{"formula": "Al(CH3CH(CH2)CH3)2Cp adsorbed on Al/Cu-terminated η2-CuAl(001) (axes b < c < a)", "xc": "r2SCAN+rVV10//rev-vdW-DF2", "remark": "the same calculation in rev-vdW-DF2 missed its lab check on binding energies; an adsorbate's ring lies on the surface, and has nearly left its metal", "harmonic free energy of adsorption at 10 Pa (200 °C) [eV]": -0.24, "harmonic free energy of adsorption at 10 Pa (300 °C) [eV]": 0.10, "harmonic free energy of adsorption at 10 Pa (400 °C) [eV]": 0.44}
{"formula": "rocksalt magnesium monoxide", "case": "magnesium-site titanium, charge +1, spin 1/2, about D4h symmetry, nucleus: Mg with 6 O at 2.08 to 2.13 Å, 3.0 Å from the atom with the most spin, mean of 4 alike", "xc": "DFT-HSE06", "quadrupole coupling eQVzz/h of ²⁵Mg [MHz]": -0.85, "net spin on the atom (in its Voronoi cell) [electrons]": 0.002}
{"formula": "monoclinic HfO2(-111) with hydroxyl coverages of 2.3 OH/nm² (terminal) and 2.3 OH/nm² (bridging)", "case": "reaction O-H* + MoF6 → O-MoF5* + HF (first ligand exchange), 1.31 nm² cell", "xc": "HSE06-D3(BJ)//r2SCAN+rVV10", "remark": "not checked against measurements; a surface atom is also pulled from its site; other bonds change too", "reaction energy (from the separated reactants to the separated products) [eV]": -2.91}
{"formula": "bare GaN(10-10)", "case": "surface N atom (bonded to 3 Ga, and to F of the adsorbate; 0.1 Å below the adsorbate-free surface's top heavy atom) beside reacted SF6 (split into F3S (on N), F (on N) and 2 × F (on Ga)), coverage 1.01 per nm²", "xc": "r2SCAN ΔSCF on r2SCAN+rVV10 geometries", "remark": "its lab check passed, but had no case like this; other products may be lower; less sure, as electrons probably drifted into a level that the hole pulls down", "core-level N 1s binding energy (from the vacuum level of the adsorbate-free surface, calibrated to one measured line) [eV]": 404.40, "core-level N 1s binding-energy shift (relative to the substrate's own line) [eV]": 2.61, "final-state (screening) part of the N 1s shift (relative to the substrate's own line) [eV]": 0.64}
{"formula": "the gas-phase insertion SiH(CH3)3 + SiCl2 → CH3SiH(CH3)SiCl2CH3", "xc": "CCSD(T)//ωB97X-D3(BJ)", "remark": "the same calculation in ωB97M-V missed its lab check on activation energies", "activation enthalpy at 298 K (from separated reactants, singlet path) [kJ/mol]": 105.1}
{"formula": "reaction Co(acac)2* → Co(acac)* + acac* on Si-terminated CoSi2(111) precovered with 4.7 I per nm²", "case": "1.49 nm² cell, acac: acetylacetonate", "xc": "RPBE//rev-vdW-DF2", "remark": "getting through the layer probably has a higher barrier", "energy of the transition state relative to the gas-phase reactant [eV]": 1.94}
{"formula": "GeO2 on Ge(001)", "case": "interstitial H (charge +1; 1.7 Å into the amorphous GeO2 from the interface; nearest its centre are H at 0.0 Å, O at 1.0 Å and O at 1.7 Å) in a stack", "xc": "PBEsol on HSE06 geometries", "remark": "atoms' shifts narrowly missed their lab check; one small model of the interface", "initial-state O 1s binding-energy shift caused by the defect (one atom 1.0 Å from the defect's centre) [eV]": 2.13, "initial-state O 1s binding-energy shift caused by the defect (one atom 1.7 Å from the defect's centre) [eV]": 0.86, "initial-state Ge 2p binding-energy shift caused by the defect (one atom 2.3 Å from the defect's centre) [eV]": 1.07, "initial-state Ge 2p binding-energy shift caused by the defect (one atom 2.5 Å from the defect's centre) [eV]": 0.79, "initial-state O 1s binding-energy shift caused by the defect (one atom 2.7 Å from the defect's centre) [eV]": 0.64, "initial-state O 1s binding-energy shift caused by the defect (one atom 3.0 Å from the defect's centre) [eV]": 0.67}
{"formula": "(101) surface of α-cristobalite SiO2 with 4.9 Q³ silanols per nm²", "case": "reaction O-AlMeCl* + N2H4 → O-AlCl(NHNH2)* + CH4 (co-reactant's ligand exchange; following O-H* + AlMe2Cl → O-AlMeCl* + CH4; the grafted Al is bonded to one O and one OH of the surface), 1.63 nm² cell", "xc": "HSE06-D3(BJ)//r2SCAN+rVV10 with a ωB97M-V cluster correction", "remark": "r2SCAN+rVV10 missed its lab check on barriers; a lower path may exist", "activation barrier (from the adsorbed state) [eV]": 1.51, "transition-state energy (relative to the separated reactants) [eV]": 0.24, "reverse barrier (from the adsorbed products) [eV]": 1.18}
{"formula": "reaction Cu(P(CH3)3)(acac)* → Cu(CH3C(O)CHC(CH2)O)(P(CH3)3)* + H* on Al-terminated θ-CuAl2(001) precovered with 2.7 CH3CH(CH2)CH3 per nm²", "case": "1.83 nm² cell, acac: acetylacetonate", "xc": "rev-vdW-DF2", "remark": "this method missed its lab check on clean surfaces' barriers; the surface itself rearranges; a bond is so stretched that an adsorbate may be little more than its pieces; the layer rearranges into a higher form than its reference, and a lower one may exist; an adsorbed state may be short-lived; it may split as it lands; the search may have missed a lower arrangement of the layer", "activation barrier from the adsorbed reactant [eV]": 1.77}
{"formula": "cubic SrTiO3 (Pm-3m) with Si on 12.5% of the Ti sites (2.1×10²¹ cm⁻³)", "case": "periodic array of neutral dopants, at the undoped r2SCAN lattice, no spin-orbit coupling", "xc": "TASK on r2SCAN geometries", "remark": "not checked against measurements", "number of free carriers per dopant in the host's bands": 0.00}
{"formula": "CH3CH2OH(ads) → CH3CH2O(ads) + H(ads) on Rh(111) with 1.3 nm⁻² of preadsorbed hexafluoroacetylacetonate", "case": "1.57 nm² cell, hfac: hexafluoroacetylacetonate", "xc": "rev-vdW-DF2", "remark": "not checked against measurements", "reaction energy (each species adsorbed separately) [eV]": 0.01}
{"formula": "the reaction ZrF4(g) → ZrF4(s)", "xc": "rev-vdW-DF2", "remark": "this method missed its lab check, putting depositions too far uphill", "electronic reaction energy [eV]": -1.95, "reaction free energy with each gas at 1 bar (200 °C) [eV]": -0.85, "reaction free energy with each gas at 1 bar (300 °C) [eV]": -0.63, "reaction free energy with each gas at 1 bar (400 °C) [eV]": -0.42}